r²SCAN gives (111) cleavage with Mn replacing Al atoms at the fracture plane in Al (Fm3̄m) (Mn coverage 3.63 atoms nm⁻² or 1 per 4 primitive 1×1 cells, no net cell charge, cleavage through a 2.30 Å interlayer gap) a traction (at a rigid opening of 0.25 Å) of 11.4 GPa, a traction (at a rigid opening of 0.45 Å) of 14.3 GPa, a traction (at a rigid opening of 0.51 Å) of 14.5 GPa, a traction (at a rigid opening of 0.65 Å) of 13.9 GPa, a traction (at a rigid opening of 0.9 Å) of 11.2 GPa and a traction (at a rigid opening of 1.4 Å) of 6.30 GPa.